Simulation summary

With r2SCAN, we obtain for the (10-10) surface of Li9Al4Sn5 (P-3m1) (ending in Li3AlSn2 over Li3Al2Sn) a direction-averaged surface stress (tensile positive) of 0.9 N/m. Calculations on the (10-11) face of GdNi₃ (R-3m) (outermost layer half a layer of Gd, subsurface Ni) with r2SCAN yield a direction-averaged surface stress (tensile positive) of 2.6 N/m. Calculations on the (112) face of Mn₂Ni₃Pt₃ (Pmmm) (outermost layer Mn₂Ni₃Pt₃, subsurface Mn₂Ni₃Pt₃) with r2SCAN yield a direction-averaged surface stress (tensile positive) of 1.7 N/m. With r2SCAN, we obtain for the (0001) face of CaIn₂ (P6₃/mmc) (outermost layer half a layer of Ca, subsurface In) a direction-averaged surface stress (tensile positive) of 0.1 N/m. Calculations on the (114) face of CuIn₃P₂Te₂ (P-4m2) (outermost layer CuIn₃P₂Te₂, subsurface CuIn₃P₂Te₂) with r²SCAN+rVV10 yield a direction-averaged surface stress (tensile positive) of 0.4 N/m. With r2SCAN, we obtain for the (111) face of c-hafnium(IV) oxide (outermost layer O, subsurface Hf) a direction-averaged surface stress (tensile positive) of 5.9 N/m. Calculations on the (10-11) surface of Sc3IrGa3Si2 (P-62m) (ending in half a plane of Ga over Sc) with r2SCAN yield a direction-averaged surface stress (tensile positive) of 0.9 N/m. Calculations on the (10-10) face of pentacopper silicide (P-62m) (outermost layer half a layer of CuSi, subsurface 2 Cu) with r2SCAN yield a direction-averaged surface stress (tensile positive) of 1.7 N/m. Calculations on the (103) surface of EuCr2As2 (I4/mmm) (ending in Cr over As) with r2SCAN yield a direction-averaged surface stress (tensile positive) of 1.1 N/m. Calculations on the (100) face of MgCd₂Se₂S (Cmc2₁) (outermost layer CdSe, subsurface MgS) with r²SCAN+rVV10 yield a direction-averaged surface stress (tensile positive) of 0.4 N/m. With r2SCAN, we obtain for the (02-21) face of Fe₃Ni (R-3m) (outermost layer Fe₃Ni, subsurface Fe₃Ni) a direction-averaged surface stress (tensile positive) of 2.3 N/m. With r2SCAN, we obtain for the (0001) face of quicksilver (P6/mmm) (outermost layer half a layer of Hg, subsurface 2 Hg) a direction-averaged surface stress (tensile positive) of 0.2 N/m. Calculations on the (0001) face of Zr₅CuBi₃ (P6₃/mcm) (outermost layer half a layer of Zr₂Cu, subsurface Zr₃Bi₃) with r2SCAN yield a direction-averaged surface stress (tensile positive) of 1.8 N/m. With r2SCAN, we obtain for the (110) face of ZrNi₂ (Fd-3m) (outermost layer half a layer of Ni, subsurface ZrNi) a direction-averaged surface stress (tensile positive) of 1.2 N/m. Calculations on the (100) face of Ti₅O₂ (C2/c) (outermost layer Ti, subsurface O, Ti, Ti and Ti) with r2SCAN yield a direction-averaged surface stress (tensile positive) of 1.2 N/m. Calculations on the (100) face of La₃Au₃Sb₄ (I-43d) (outermost layer half a layer of La₂Au₂, subsurface 2 Sb) with r²SCAN+rVV10 yield a direction-averaged surface stress (tensile positive) of 1.0 N/m. With r2SCAN, we obtain for the (01-12) face of Zr₃Ru₄Sb (R-3m) (outermost layer half a layer of Zr, subsurface 2 Ru) a direction-averaged surface stress (tensile positive) of 1.5 N/m. Calculations on the (010) face of KF·2H₂O (Pmc2₁) (outermost layer FH₂, subsurface H) with r²SCAN+rVV10 yield a direction-averaged surface stress (tensile positive) of 0.7 N/m. With r2SCAN, we obtain for the (100) face of TmPtSi (Pnma) (outermost layer half a layer of Tm, subsurface Si, Pt, Pt, Si and 2 Tm) a direction-averaged surface stress (tensile positive) of 1.1 N/m. With r²SCAN+rVV10, we obtain for the (101) face of Cd₂SnAs₄ (Pnma) (outermost layer Cd₂As, subsurface As) a direction-averaged surface stress (tensile positive) of 0.2 N/m. With r2SCAN, we obtain for the (001) surface of HfZr5N5 (C2/m) (ending in half a plane of Zr over ZrN) a direction-averaged surface stress (tensile positive) of 1.5 N/m. With r2SCAN, we obtain for the (100) face of tau-Ni₂₀AlB₁₄ (outermost layer B, subsurface 4 B) a direction-averaged surface stress (tensile positive) of 3.4 N/m. With r²SCAN+rVV10, we obtain for the (100) face of ordered ZnSnAs₁.₅P₀.₅ (C2) (outermost layer half a layer of As, subsurface ZnSn) a direction-averaged surface stress (tensile positive) of 1.1 N/m. Calculations on the (112) face of BaAu₂InSn (P4/nmm) (outermost layer AuIn, subsurface Ba₂Au₂Sn₂) with r2SCAN yield a direction-averaged surface stress (tensile positive) of 1.0 N/m.